Computed values

crystal & symmetry & system & theory & remark & result \\
\hline
Cu$_3$CaS$_3$ & No. 148 & - & r2SCAN meta-GGA & - & density of states within about 0.4 eV of the Fermi level 0.634 states/eV per atom \\
Sr3Al11 & Immm & - & r2SCAN meta-GGA & - & density of states within about 0.4 eV of the Fermi level 0.367 states/eV per atom \\
Ta10IrPd & P-1 & - & r2SCAN meta-GGA & - & density of states within about 0.4 eV of the Fermi level 0.640 states/eV per atom; shear modulus (Hill average) 82.75 GPa; Young's modulus (Hill average) 220.9 GPa; energy of mixing from Ta5Pd and Ta5Ir in the C2/m structure -2.672 meV/atom; Poisson's ratio (Hill average) 0.335; longitudinal speed of sound in a polycrystal 4.452 km/s \\
GaZn$_3$Sr$_4$ & No. 25 & neutral zinc vacancy defect (site 3 of 3), 32-atom cell & r2SCAN meta-GGA & - & density of states within about 0.4 eV of the Fermi level 0.762 states/eV per atom \\
Ga$_4$InP$_2$Sb$_3$ & No. 8 & sulfur-for-antimony substitution (next to 2 Ga and 2 In), 1 in 9 & GGA-PBEsol & - & density of states within about 0.4 eV of the Fermi level 0.169 states/eV per atom \\
ZnAg$_3$Sc$_2$Mg$_2$ & No. 115 & neutral scandium vacancy defect, 32-atom cell & HSE06 hybrid DFT & - & density of states within about 0.4 eV of the Fermi level 0.493 states/eV per atom \\
SnPtPd & No. 11 & - & mBEEF & - & density of states within about 0.4 eV of the Fermi level 0.254 states/eV per atom \\
titanium monoaluminide (TiAl) & No. 156 & neutral native aluminum interstitial, 40-atom cell & DFT-LDA & - & density of states within about 0.4 eV of the Fermi level 0.842 states/eV per atom \\
AlMoW$_2$ & No. 131 & zinc-for-aluminum substitution, 1 in 8 & r2SCAN meta-GGA & - & density of states within about 0.4 eV of the Fermi level 0.369 states/eV per atom \\
Y2IrRh & P4/mmm & Pt substituting for Rh, 1 in 8 & r2SCAN meta-GGA & - & density of states within about 0.4 eV of the Fermi level 0.406 states/eV per atom \\
ordered Ta$_{1.25}$Nb$_{0.75}$N$_3$ & No. 6 & - & r2SCAN meta-GGA & doubtful: the cells may differ in a second way, such as a distortion that only some of them made, so their differences needn't come from the stated change & density of states within about 0.4 eV of the Fermi level 0.236 states/eV per atom; energy of mixing from Ta2N3 and Nb2N3 in the Pnma structure -7.477 meV/atom \\
Ni$_5$Mn$_2$Ge & No. 55 & zinc-for-nickel substitution (site 3 of 3), 1 in 20 & r2SCAN+rVV10 & - & density of states within about 0.4 eV of the Fermi level 0.416 states/eV per atom; spin polarisation near the Fermi level -16.20 %; net spin moment of the cell 41.22 μB; largest spin moment on one atom 3.774 μB \\
Cu$_6$Mg$_6$Ca & No. 12 & neutral copper vacancy defect (site 1 of 2), 26-atom cell & GGA-PBEsol & - & density of states within about 0.4 eV of the Fermi level 0.413 states/eV per atom \\
Fe$_2$MnScC & No. 123 & neutral hydrogen in an interstitial position, 40-atom cell & r2SCAN meta-GGA & - & density of states within about 0.4 eV of the Fermi level 0.794 states/eV per atom; spin polarisation near the Fermi level -31.95 %; net spin moment of the cell 22.43 μB; largest spin moment on one atom 2.354 μB \\
NiPtCo$_2$Fe$_6$ & No. 99 & - & r2SCAN meta-GGA & - & density of states within about 0.4 eV of the Fermi level 0.535 states/eV per atom; spin polarisation near the Fermi level -51.76 %; largest spin moment on one atom 3.261 μB \\
Sn$_8$Ge$_4$Pb$_3$Si & No. 6 & - & r2SCAN meta-GGA & - & density of states within about 0.4 eV of the Fermi level 0.117 states/eV per atom; energy of mixing from Sn2GeSi and Sn2GePb in the R-3m structure 1.649 meV/atom \\